DFT results

strontium calcium yttrium oxide SrCaY4O8 (F-43m) by LAK → electron effective mass m* 0.47 m₀
LaNiAl (P21/c) by optPBE-vdW → DOS within ~0.4 eV of EF 0.707 states/eV per atom
PdIn2 (Fddd), (010) surface, 4.9 Å film by PBEsol → specific surface energy 0.95 J/m^2
Y4As3Sb (Cmmm) by BLYP → DOS within ~0.4 eV of EF 0.125 states/eV per atom
Ba2Mg4Sn3Sb (P-4m2), neutral Ar interstitial, 30-atom cell, from the pure elements by PBEsol → formation energy 3.47 eV
magnesium zinc cadmium sulfide Mg2ZnCdS4 (Cm) by PBEsol → calculated VBM–CBM gap 2.19 eV
strontium silver zirconium sulfide Sr2Ag2ZrS5 (C2/m), (010) facet, 5.8 Å film by HISS → electron affinity 4.16 eV
scandium platinum copper germanide Sc3Pt3CuGe2 (P-62m), (10-10) facet, 5.7 Å film by r2SCAN → mean NN distance 2.534 Å, geometric slab thickness excluding atomic radii 4.260 Å, shortest interatomic distance 2.483 Å
ZnCdSi2As4 (I-4) by LDA → calculated VBM–CBM gap 0.89 eV
Y2FeAl2Ga4 intermetallic (I4/mmm) by PBEsol+DMFT → maximum PM-phase persistent d-shell moment 1.016 μ_B, largest instantaneous d-shell magnetic moment 1.877 μ_B, m*/m_band 1.783
CaZn2Si2 (I4/mmm), (100) surface, 6.3 Å film by r2SCAN → DOS within ~0.2 eV of EF 0.419 states/eV per atom
hafnium zirconium bismuth antimonide HfZrBiSb (P-3m1), (11-20) facet, 6.2 Å film by HSE06 → work function φ 4.11 eV
L12 Ni3Ge (Pm-3m), Si substituting for Ge, 1 in 8 by HSE06 → DOS within ~0.4 eV of EF 0.439 states/eV per atom
chromium phosphide CrP2 (C2/m), (100) facet, 7.1 Å film by r2SCAN → work function φ 4.71 eV
NbIrCuAl intermetallic (F-43m) by r2SCAN → cell length a 6.160 Å
tantalum niobium phosphide Ta3Nb5P8 (P1), neutral tantalum-site vacancy (site 1 of 2), 32-atom cell, from the pure elements by HSE06 (remark: doubtful: it includes the strain energy of another functional's geometry) → formation energy 5.24 eV
imiterite (Ag2HgS2), (010) facet, 15.7 Å film by HSE06 → mean NN distance 2.442 Å, geometric slab thickness excluding atomic radii 14.29 Å, shortest interatomic distance 2.379 Å
KH3Cu2Se2O10 (C2/m), neutral copper-site vacancy, 36-atom cell by r2SCAN → net magnetic moment of the simulation cell (spin only) 1 μ_B, maximum spin magnetic moment on a single atom 0.745 μ_B
Cu2ZnSnS4 (I-42m), Nb substituting for Cu, 1 in 10 by AM05 (remark: doubtful) → net magnetic moment of the simulation cell (spin only) 0.450 μ_B, maximum spin magnetic moment on a single atom 0.373 μ_B
Ga2Al2NP3 (R3m), neutral nitrogen-site vacancy, 32-atom cell by r2SCAN+D4 → calculated occupied-unoccupied gap 0.000 eV
magnesium ruthenium arsenide MgRu6As4 (P-6m2), iron replacing ruthenium (4-fold site), 1 in 18 by vdW-DF-cx → DOS within ~0.4 eV of EF 0.721 states/eV per atom
manganese aluminum boride MnAlB (C2/m), neutral aluminum-site vacancy, 36-atom cell, from the pure elements by HSE06 (remark: doubtful: it includes the strain energy of another functional's geometry) → formation energy 2.98 eV
hafnium titanium molybdenum nitride HfTiMo2N4 (C2/m), neutral hafnium-site vacancy, 32-atom cell by PBEsol+DMFT → maximum PM-phase persistent d-shell moment 0.195 μ_B, largest instantaneous d-shell magnetic moment 1.688 μ_B
Sr3VSi2O8 (P-3m1), neutral strontium-site vacancy (23-fold site), 42-atom cell by r2SCAN+D3(BJ) (remark: doubtful: the cell's symmetry or starting geometry may have kept it from a lower structure) → maximum spin magnetic moment on a single atom 1.764 μ_B
La2Rh intermetallic (R-3m), (11-20) facet, 6.4 Å film by r2SCAN → DOS within ~0.2 eV of EF 1.099 states/eV per atom
MgGa intermetallic (P-6m2) by HSE06 → calculated VBM–CBM gap 0.00 eV
indium gallium sulfide InGaS2 (C2/c), (010) facet, 11.9 Å film by HISS → calculated Eg (direct) 0.858 eV
Bi4SO3Te2 (C222) by PBEsol (remark: doubtful: the cell and its end members may not have kept one structure) → alloy formation enthalpy from the I4/mmm parent compounds Bi2O2Te and Bi2S2Te 86.98 meV/atom
PtNb2S4Se2 (C2/m), neutral platinum-on-sulfur antisite defect (next to 3 Nb), 27-atom cell, from the pure elements by PET-OMAD-S (machine-learned potential) (remark: doubtful: it includes the strain energy of another functional's geometry) → formation energy 2.05 eV
Zn2Si2P3Sb (C2) by r2SCAN → K0 81 GPa
Ru2CoCu intermetallic (P-6m2), (11-20) facet, 7.8 Å film by LDA → magnetic moment per atom 0.46 μ_B/atom
cesium calcium iodide CsCaI3 (Cmcm) by HSE06 → calculated widest DOS gap near the Fermi level EF 4.606 eV, calculated occupied-unoccupied gap 4.606 eV